We ran DFT-r2SCAN on rhombohedral CdAlSbSe (space group R3m) and found that its reciprocal of the direction-averaged inverse hole effective mass is 0.212 m_e.
We ran DFT-r2SCAN on tetragonal beryllium copper gallium selenide (Be2CuGaSe4) (space group I-42m) and found that its reciprocal of the direction-averaged inverse hole effective mass is 0.427 m_e.
We ran DFT-r2SCAN on rhombohedral rubidium lutetium gallium bromide (Rb2LuGaBr6) (space group R-3) (remark: doubtful) and found that its reciprocal of the direction-averaged inverse hole effective mass is 0.869 m_e.
We ran DFT (LDA) on hexagonal RbBaCO3F (space group P-6m2) (remark: doubtful) and found that its reciprocal of the direction-averaged inverse hole effective mass is 7.074 m_e.
When PbHgS2 (space group P3m1) is calculated with DFT (LDA), the reciprocal of the direction-averaged inverse hole effective mass is 0.703 m_e.
When trigonal AlB2P2Sb (space group P3m1) is calculated with DFT-r2SCAN, the reciprocal of the direction-averaged inverse hole effective mass is 0.277 m_e.
When tetragonal Rb2MnF5Br (space group I4mm) is calculated with PBEsol+U, the reciprocal of the direction-averaged inverse hole effective mass is 1.597 m_e and the largest atomic spin magnetic moment is 3.039 μ_B.
We ran DFT-r2SCAN on monoclinic Cd3SSeTe (space group Cm) (remark: doubtful) and found that its reciprocal of the direction-averaged inverse hole effective mass is 0.255 m_e.
When tetragonal KLi2SbS4 (space group I-42m) is calculated with DFT-PBEsol, the reciprocal of the direction-averaged inverse hole effective mass is 2.080 m_e, the isotropic shear modulus μ (Hill approximation) is 14.31 GPa, the isotropic Young's modulus in the Voigt–Reuss–Hill (VRH) scheme is 36.48 GPa, the elastic stiffness coefficient c11 is 54.94 GPa and the elastic stiffness coefficient c12 is 25.02 GPa.
When tetragonal SrS3 (strontium trisulfide) (space group P-421m) is calculated with DFT-PBEsol, the reciprocal of the direction-averaged inverse hole effective mass is 1.060 m_e, the isotropic shear modulus μ (Hill approximation) is 29.67 GPa, the isotropic Young's modulus in the Voigt–Reuss–Hill (VRH) scheme is 73.21 GPa, the elastic stiffness coefficient c11 is 79.33 GPa and the elastic stiffness coefficient c12 is 44.55 GPa.
When tetragonal zinc cadmium tin antimonide (ZnCdSn2Sb4) (space group I-4) is calculated with DFT-HSE06 (remark: doubtful: the gap is so narrow that the bands may be inverted), the reciprocal of the direction-averaged inverse hole effective mass is 0.048 m_e.
We ran DFT-r2SCAN on monoclinic Ba3WO6 (tribarium tungstate) (space group C2/m) and found that its reciprocal of the direction-averaged inverse hole effective mass is 1.879 m_e.